DFT results

We ran RPBE//r2SCAN+rVV10 on the reaction Si2H6(g) → SiH3* + SiH3* (dissociative adsorption; SiH3 goes to the Ge atom and SiH3 to the Si atom) at the two atoms of one dimer (bare Ge and bare Si) on otherwise H-covered Ge(001)-2×1 (2.56 nm² cell) (remark: r2SCAN+rVV10 missed its lab check on barriers) and found that its E_a (relative to the adsorbed state) is 0.55 eV, its transition-state energy relative to the separated reactants is 0.80 eV, its activation energy for the back reaction is 2.26 eV and its overall kinetic barrier (largest cumulative energy climb between any state and a later one) is 0.80 eV.
When the reaction O-H* + Ge2H6 → O-GeH3* + GeH4 on methyl-terminated amorphous SiO2 with residual OH (2.8 Si-CH3 and 1.4 OH per nm²), a model of SiOCH (slab cell with a surface area of 1.45 nm²) is calculated with rev-vdW-DF2//r2SCAN+rVV10 (remark: r2SCAN+rVV10 missed its lab check on barriers; one patch of a glass that a learned potential made; the slab may have a lower form), the activation energy E_a referenced to the adsorbed state is 2.02 eV and the transition-state energy relative to the separated reactants is 1.60 eV.
When the reaction O-H* + Ru(C6H6)(chd) → O-Ru(C6H6)(chd·H)* (Ru(C6H6)(chd) = (benzene)(1,3-cyclohexadiene)ruthenium) on amorphous HfO2 with 6.7 OH per nm² (1.19 nm² cell) is calculated with ωB97M-V//r2SCAN+rVV10 (remark: r2SCAN+rVV10 missed its lab check on barriers; a lower path may exist; one patch of a glass that a learned potential made), the activation energy E_a referenced to the adsorbed state is 1.22 eV and the transition-state energy relative to the separated reactants is -0.18 eV.
We ran HSE06-D3(BJ)//r2SCAN+rVV10 with a CCSD(T) cluster correction on the etch step (*Si)(*SiH)2SiH + HCl(g) → (*Si)(*SiH)2SiCl + H2(g) (HCl replacing H) on hydrogen-terminated silicon (110) with one Si-H bond per top-layer atom (1.25 nm² slab model) (remark: r2SCAN+rVV10 missed its lab check on barriers) and found that its forward barrier from the adsorbed state is 1.66 eV, its transition-state energy relative to the separated reactants is 1.54 eV and its reverse barrier from the adsorbed products is 1.60 eV.
When the etch step *TiF + HF(g) → *TiF-F + H (on 1 O) (HF splitting its H-F bond; once the site has reacted with 1 HF) on bare anatase TiO2(101) (1.16 nm² cell) is calculated with HSE06-D3(BJ)//r2SCAN+rVV10 (remark: not checked against measurements), the activation energy E_a, referenced to the adsorbed state is 1.15 eV, the transition-state energy relative to the separated reactants is 0.44 eV and the energy barrier for the back reaction is 0.08 eV.
We ran rev-vdW-DF2//r2SCAN+rVV10 on the reaction Hf(OtBu)4 → C16H35HfO4* + H* (by C-H scission; Hf(OtBu)4 = tetrakis(tert-butoxo)hafnium) at a full inhibitor layer of acetylacetone (enol) (bound by Hacac → C5H7O2* + ½ H2; 2.7 per nm²), less one molecule per cell, on clean W(110) surface (slab cell with a surface area of 1.48 nm²) (remark: not checked against measurements; its electronic state is in doubt) and found that its activation energy E_a referenced to the adsorbed state is 0.68 eV.
When the reaction N-AlMe(OiPr)* + NH3 → N-Al(NH2)(OiPr)* + CH4 (co-reactant's ligand exchange; following N-H* + AlMe2(OiPr) → N-AlMe(OiPr)* + CH4; the grafted Al is bonded to one N and two NH2 of the surface) on (0001) surface of β-Si3N4 covered by 6.0 NH2 and 6.0 NH per nm² (lateral cell area of 1.50 nm²) is calculated with r2SCAN+rVV10 (remark: this method missed its lab check on barriers; a lower path may exist), the E_a (relative to the adsorbed state) is 1.13 eV, the transition-state energy relative to the separated reactants is 0.76 eV, the reverse activation barrier with an intermediate as starting state is 1.92 eV and the energetic span δE, max(E_j − E_i) with state j after state i, desorption included is 1.13 eV.
When the reaction O-AlMe(OiPr)* → O-AlHMe* + Me2C=O (β-hydride elimination; following O-H* + AlMe2(OiPr) → O-AlMe(OiPr)* + CH4; the grafted Al is bonded to one O and one OH of the surface) on hydroxylated α-Al2O3(0001) surface (15.3 bridging OH nm⁻²) (lateral cell area of 1.37 nm²) is calculated with ωB97M-V//r2SCAN+rVV10 (remark: not checked against measurements; a lower path may exist), the activation energy barrier (E_a) is 2.40 eV, the reverse barrier from the adsorbed products is 0.55 eV and the energetic span δE, max(E_j − E_i) with state j after state i, desorption included is 2.53 eV.
We ran HSE06-D3(BJ)//r2SCAN+rVV10 with a ωB97M-V cluster correction on the reaction SnCl4(g) + H* → SnCl3* + HCl(g) (exchange with a surface group; the two bonds swap partners) at a surface Ge atom on H/Ge(111) (lateral cell area of 1.25 nm²) (remark: not checked against measurements; a lower path may exist) and found that its E_a (relative to the adsorbed state) is 1.87 eV, its transition-state energy relative to the separated reactants is 1.39 eV, its reverse barrier from the adsorbed products is 2.28 eV and its energetic span δE, max(E_j − E_i) with state j after state i, desorption included is 1.87 eV.